Task: estimate the r2SCAN result for Fe1 Ir7 [Fm-3m, cubic].
Answer: total magnetic moment per atom 0.00 μB/atom